Task: estimate the hybrid DFT (HSE06) result for defect complex of Si_In and H near the interface of amorphous HfO<sub>2</sub> on amorphous In<sub>3</sub>GaZn<sub>2</sub>O<sub>8</sub> (depth in a-In<sub>3</sub>GaZn<sub>2</sub>O<sub>8</sub> = 3.3 Å, relative to interface 1) (remark: one site in one model; shallow levels aren't counted).
Answer: most stable charge state over the full E<sub>F</sub> range of the a-In<sub>3</sub>GaZn<sub>2</sub>O<sub>8</sub> bandgap 2 e